At the r2SCAN level, an O atom (bonded to 1 In and 2 Zn; to 2 In and 2 Zn without the defect; 3.35 Å from the defect) at interstitial H (charge +1; as a hydroxyl; nearest metals In at 2.6 Å, Ga at 2.6 Å, In at 3.0 Å, Ga at 3.0 Å and Zn at 3.5 Å) in amorphous InGaZnO4 of low density (5.53 g/cm³) (remark: not checked against measurements; a learned potential made the glass; includes a lasting rearrangement of the glass; without the cell's charged background, about 0.2 eV higher per unit of positive charge; with the core hole its sign may differ) shows an O 1s binding energy shift in the initial-state approximation, relative to the O mean in the pristine film of -0.22 eV and an initial-state contribution to the O 1s binding energy shift, referenced to the same atom with no defect present of -0.03 eV.